* siloxane-bridged bare (0001) termination of α-quartz SiO₂, surface O atom (bonded to Si, and to Hf of the adsorbate; 0.1 Å above the adsorbate-free surface's top heavy atom) beside the adsorbed product of the step HfCl4 → HfCl3* + Cl*, adsorbed at an areal density of 0.70/nm²: r2SCAN on r2SCAN+rVV10 geometries (remark: the product may have lower forms) Bader effective charge of oxygen in the ground state -1.48 e, Bader charge of O with the core hole (hole charge included) -0.86 e
* monoclinic HfO₂(010) sandwiched between TiN(001) electrodes, O atom (bonded to 2 Hf at 2.01 to 2.04 Å and 1 Ti at 2.14 Å; 3.0 Å from the defect's centre; 2.1 Å into the monoclinic HfO2(010) from the electrode's outer plane) at Al on Hf's site (3.3 Å into the monoclinic HfO2(010) from the electrode's outer plane) in a stack: r²SCAN (remark: one small model of the interface; the stack has a lower, rebuilt form) Bader atomic charge Q_B(O) in the electronic ground state -1.33 e, number of extra electrons on the core-ionised atom in bands within approximately 1 eV of the Fermi level -0.01
* NH₂-, OH- and NH-terminated amorphous Si₂N₂O (1.7, 3.4 and 3.4 per nm², respectively), O atom (in HO2; bonded to O, and to Si of the surface) of the adsorbed product of the step NH2* + H2O2 → OOH* + NH3, adsorbed at an areal density of 0.85/nm²: r2SCAN on r2SCAN+rVV10 geometries (remark: one small patch, and a learned potential made the glass; the surface is metastable, as it has a lower form; the product may have lower forms; less sure, as electrons probably drifted into a level that the hole pulls down) Bader charge of O with the core hole (hole charge included) -0.42 e, adsorbate's uptake of Bader electrons in response to core ionisation (overstates the charge transfer) 0.28
* MgO in Fm-3m, B-Al pair (B_Mg–Al_Mg), defect charge of +2: r²SCAN O Bader charge (mean of 2 atoms, 1.6 Å from defect centre) -1.65 e, Bader charge of one O atom 1.9 Å from the defect center -1.66 e, Bader charge of one O atom 2.5 Å from the defect center -1.68 e, O Bader charge (mean of 3 atoms, 2.7 Å from defect centre) -1.65 e, Bader charge of one O atom 2.9 Å from the defect center -1.68 e, Bader charge of one Mg atom 3.1 Å from the defect center 1.68 e
* bare (0001) surface of α-Al₂O₃, surface O atom (bonded to 3 Al, and to Al of the adsorbate; 0.2 Å below the adsorbate-free surface's top heavy atom; one of 3 alike) beside intact adsorbed AlMeCl2, adsorbed at an areal density of 0.73/nm²: r2SCAN on r2SCAN+rVV10 geometries Bader effective charge of oxygen in the ground state -1.69 e, Bader charge of O with the core hole (hole charge included) -0.98 e
* α-quartz GeO₂ in P3₁21, vacancy-vacancy pair (V_O–V_Ge), charge -2, atom: O with 1 Ge at 1.68 Å, 2.0 Å from the defect: r²SCAN ground-state partial charge on oxygen from Bader analysis -1.21 e, change in O Bader charge relative to the perfect crystal 0.05 e
* bare Rh(111), O atom (bonded to Mo) of intact adsorbed MoOCl4, coverage 1.01 per nm²: r2SCAN on r2SCAN+rVV10 geometries (remark: at best metastable, as a reacted form is lower) Bader effective charge of oxygen in the ground state -0.72 e
* hydroxylated β-Ga₂O₃(010) surface with 5.8 terminal and 5.8 bridging OH groups per nm², surface O atom (bonded to 2 Ga, and to Ga of the adsorbate; 1.8 Å below the adsorbate-free surface's top heavy atom) beside the adsorbed product of the step O-GaMe2* + O3 → O-GaMe(OOOMe)* (earlier: GaMe3 binds at O-H and loses Me as CH4), adsorbed at an areal density of 0.73/nm²: r2SCAN on r2SCAN+rVV10 geometries (remark: the product may have lower forms) Bader effective charge of oxygen in the ground state -1.29 e, Bader charge of O with the core hole (hole charge included) -0.78 e
* monoclinic HfO2 in P21/c, Mg on Hf's site next to S on O's site, charge +2, on the O site with 3 Hf at 2.04 to 2.14 Å: r²SCAN Bader charge of one O atom 4.7 Å from the defect center -1.33 e, Bader charge of one O atom 5.1 Å from the defect center -1.34 e, Bader charge of one O atom 5.5 Å from the defect center -1.32 e
* amorphous SiO2 between TiN(001) electrodes with 1.7 more O per nm², O atom (bonded to 2 Si at 1.64 to 1.75 Å and 1 Ti at 2.18 Å; 3.3 Å from the defect's centre; 2.1 Å into the amorphous SiO2 from the electrode's outer plane) at F on O's site (2.0 Å into the amorphous SiO2 from the electrode's outer plane) in a stack: r²SCAN (remark: one small model of the interface) Bader atomic charge Q_B(O) in the electronic ground state -1.67 e, number of extra electrons on the core-ionised atom in bands within approximately 1 eV of the Fermi level 0.00
* fluorinated wurtzite ZnO(10-10) slab, 11.9 F per nm², O atom (bonded to Ru, and to Zn of the surface) of intact adsorbed RuO4, adsorbed at an areal density of 0.75/nm²: r2SCAN on r2SCAN+rVV10 geometries (remark: the surface is metastable, as it has a lower form) Bader effective charge of oxygen in the ground state -0.66 e
* MoSi₂ in I4/mmm, V_Si–O complex, O adjacent to 2 Si and 1 Mo: r²SCAN Bader charge on O -1.52 e, O Bader volume 10.6 Å³
* hydroxylated (0001) surface of hexagonal La₂O₃ with 10.0 OH groups per nm², surface O atom (bonded to 3 La, and to Al of the adsorbate; 0.7 Å below the adsorbate-free surface's top heavy atom) beside the adsorbed product of the step O-H* + AlEt3 → O-AlEt2* + C2H6, adsorbed at an areal density of 0.83/nm²: r2SCAN on r2SCAN+rVV10 geometries (remark: one of several forms of this termination; the surface is metastable, as it has a lower form; the product may have lower forms) Bader effective charge of oxygen in the ground state -1.52 e
* pristine monoclinic ZrO₂(-111), surface O atom (bonded to 3 Zr, and to Si of the adsorbate; 0.4 Å below the adsorbate-free surface's top heavy atom) beside intact adsorbed SiHCl3, adsorbed at an areal density of 0.75/nm²: r2SCAN on r2SCAN+rVV10 geometries (remark: at best metastable, as a reacted form is lower) Bader effective charge of oxygen in the ground state -1.51 e, Bader charge of O with the core hole (hole charge included) -0.92 e
* cubic Y₂O₃, O-Hf pair (Oᵢ–Hf_Y), charge state +1, at the Y site coordinated by 6 O at 2.25–2.33 Å: r²SCAN Bader charge of one O atom 4.1 Å from the defect center -1.47 e, Bader charge of one Y atom 4.5 Å from the defect center 2.21 e
* hydroxylated anatase TiO2(001), with 4.7 terminal OH per nm², surface O atom (bonded to 2 Ti, and to Si of the adsorbate; 0.9 Å below the adsorbate-free surface's top heavy atom) beside intact adsorbed SiH2Cl2, coverage 0.78 per nm²: r2SCAN on r2SCAN+rVV10 geometries (remark: the real surface's full reconstruction is left out; partly dissociated, with a bond stretched by over 18%) Bader effective charge of oxygen in the ground state -1.43 e, Bader charge of O with the core hole (hole charge included) -0.87 e
* orthorhombic Hf0.5Zr0.5O2 between TiN(111) electrodes with 5.6 more O per nm², O atom (bonded to 1 Hf at 2.10 Å, 2 Zr at 2.14 to 2.22 Å and 1 Y at 2.26 Å; bonded to the added Y; 3.6 Å into the orthorhombic Hf0.5Zr0.5O2 from the electrode's outer plane that the polarization points towards) at Y on Hf's site (2.9 Å into the orthorhombic Hf0.5Zr0.5O2 from the electrode's outer plane that the polarization points towards) in a stack: r²SCAN (remark: one small model of the interface; the oxide has a head-to-head domain wall) Bader atomic charge Q_B(O) in the electronic ground state -1.39 e, number of extra electrons on the core-ionised atom in bands within approximately 1 eV of the Fermi level 0.00
* orthorhombic Hf₀.₅Zr₀.₅O₂ capacitor with W(001) electrodes and 6.0 excess oxygen atoms per nm², O atom (bonded to 3 W at 2.08 to 2.29 Å and 1 Zr at 2.22 Å; 1.4 Å from the defect's centre; 0.3 Å outside the electrode's outer plane that the polarization points towards) at a W vacancy (in the electrode's outer plane that the polarization points towards) in a stack: r²SCAN (remark: one small model of the interface; the stack has a lower, rebuilt form; includes a wider rearrangement of the stack; atoms move off their sites) Bader atomic charge Q_B(O) in the electronic ground state -1.22 e
* adsorbate-free Mo(110), O atom (bonded to P, and to 2 Mo of the surface) of intact adsorbed BuPO3H2, adsorbed at an areal density of 0.65/nm²: r2SCAN on r2SCAN+rVV10 geometries Bader effective charge of oxygen in the ground state -1.51 e, Bader charge of O with the core hole (hole charge included) -0.92 e, adsorbate's uptake of Bader electrons in response to core ionisation (overstates the charge transfer) 0.41
* bixbyite In₂O₃, Sn-Mg pair (Sn_In–Mg_In), 0 charge state, on two indium sites, one coordinated by 6 O at 2.13 to 2.23 Å and the other by 6 O at 2.18 Å: r²SCAN O Bader charge (mean of 3 atoms, 3.6 Å from defect centre) -1.31 e, Bader charge of one In atom 3.9 Å from the defect center 1.93 e, Bader charge of one In atom 4.5 Å from the defect center 1.92 e
* HfZrO4 in Pc, La on Zr's site next to Ti on Hf's site, polar orthorhombic phase, Hf and Zr in alternate (001) planes, charge -1: r²SCAN Bader charge of one O atom 0.9 Å from the defect center -1.23 e, Bader charge of one O atom 2.1 Å from the defect center -1.25 e, Bader charge of one O atom 2.2 Å from the defect center -1.30 e, Bader charge of one O atom 2.6 Å from the defect center -1.31 e, Bader charge of one O atom 2.7 Å from the defect center -1.29 e, Bader charge of one O atom 2.9 Å from the defect center -1.33 e
* rhombohedral perovskite LaAlO₃, vacancy-N pair (V_La–N_O), defect charge of +2: r²SCAN Bader charge of one O atom 3.2 Å from the defect center -1.51 e, Al Bader charge (mean of 2 atoms, 3.2 Å from defect centre) 2.50 e, Bader charge of one O atom 3.3 Å from the defect center -1.55 e, Bader charge of one O atom 3.6 Å from the defect center -1.54 e, O Bader charge (mean of 2 atoms, 3.8 Å from defect centre) -1.56 e, Bader charge of one O atom 3.9 Å from the defect center -1.56 e
* pristine In₀.₅Ga₀.₅As(110), O atom (bonded to H and C) of intact adsorbed HCOOH, adsorbed at an areal density of 0.69/nm²: r2SCAN on r2SCAN+rVV10 geometries (remark: the alloy is an ordered stand-in) Bader effective charge of oxygen in the ground state -1.19 e
* additional O atom in a-Ni₆₀Nb₄₀, single cell, lowest-energy configuration, local environment Nb (2.14, 2.18, 2.25, 2.26, 2.26, 2.72 Å): r²SCAN (remark: a most stable site has a host atom moved to another place, and a lower one may have been missed; a learned potential made the glass) Bader charge on O -1.32 e, approximate volume change per added O atom 1.2 Å³, largest shift in a host atom's position (one nickel atom) 4.43 angstrom
* clean β-Si₃N₄(0001) surface, O atom (bonded to C, and to Si of the surface; one of 3 alike) of intact adsorbed W(CO)6, adsorbed at an areal density of 0.67/nm²: r2SCAN on r2SCAN+rVV10 geometries (remark: the surface is metastable, as it has a lower form) Bader effective charge of oxygen in the ground state -1.39 e, Bader charge of O with the core hole (hole charge included) -0.82 e, adsorbate's uptake of Bader electrons in response to core ionisation (overstates the charge transfer) 0.29
* pristine AlN(10-10), O atom (in C12H10Co2O6; bonded to C; 4.1 Å above the adsorbate-free surface's top heavy atom) of reacted dicobalt hexacarbonyl tert-butylacetylene (rearranged), adsorbed at an areal density of 0.59/nm²: r2SCAN on r2SCAN+rVV10 geometries (remark: other products may be lower; less sure, as electrons probably drifted into a level that the hole pulls down) Bader charge of O with the core hole (hole charge included) -0.69 e, adsorbate's uptake of Bader electrons in response to core ionisation (overstates the charge transfer) 0.31
* bare, distorted (100) surface of cubic TaN, O atom (bonded to C and Si, and to Ta of the surface; O-C 1.43 Å, O-Si 1.84 Å, O-surface Ta 2.21 Å; one of 2 alike) of intact adsorbed Si(OEt)4, adsorbed at an areal density of 0.65/nm²: r2SCAN on r2SCAN+rVV10 geometries (remark: the thin slab distorts; the surface is metastable, as it has a lower form) Bader effective charge of oxygen in the ground state -1.34 e
* adsorbate-free (100) surface of Si₀.₅Ge₀.₅ with p(2×2)-ordered tilted dimers, O atom (bonded to C) of intact adsorbed CO2, adsorbed at an areal density of 0.82/nm²: r2SCAN on r2SCAN+rVV10 geometries (remark: one random arrangement of the alloy) Bader effective charge of oxygen in the ground state -1.15 e
* W in Im-3m, interstitial O, 108-site supercell: r²SCAN Bader charge on O -1.27 e, minimum O-W distance 1.96 angstrom, number of nearest neighbors of the O atom 4, V_rel 9.4 Å³, lowest eigenvalue of the elastic dipole tensor 18.6 eV, middle eigenvalue of the elastic dipole P_ij 18.8 eV
* 2×1-reconstructed Si(100) slab with both atoms of every dimer singly F-terminated, O atom (in CO2; bonded to C, and to Si of the surface) of reacted CO2 (inserted into a surface Si-Si bond), adsorbed at an areal density of 0.85/nm²: r2SCAN on r2SCAN+rVV10 geometries (remark: other products may be lower) Bader effective charge of oxygen in the ground state -1.39 e, Bader charge of O with the core hole (hole charge included) -0.81 e, adsorbate's uptake of Bader electrons in response to core ionisation (overstates the charge transfer) 0.36
* additional O atom in a-Ti₄₇N₃₃O₂₀, one supercell, highest-energy transition state of the easiest percolating path, with Ti atoms at 2.02, 2.02 and 2.28 Å: r²SCAN (remark: a learned potential made the glass) Bader charge on O -1.21 e, approximate volume change per added O atom -2.4 Å³, ΔM_tot upon adding one O atom 1.10 Bohr magnetons, largest shift in a host atom's position (one nitrogen atom) 1.19 angstrom
* cubic Sc₂O₃ in Ia-3, Zr-Al pair (Zr_Sc–Al_Sc), q = -1, Sc sites with Sc–O = 2.12 Å (×6) and Sc–O = 2.08–2.16 Å (×6), respectively: r²SCAN Bader charge of one O atom 4.2 Å from the defect center -1.38 e, Bader charge of one Sc atom 4.6 Å from the defect center 1.93 e, Bader charge of one O atom 4.7 Å from the defect center -1.38 e, Bader charge of one Sc atom 4.7 Å from the defect center 2.06 e, Bader charge of one Sc atom 5.5 Å from the defect center 2.07 e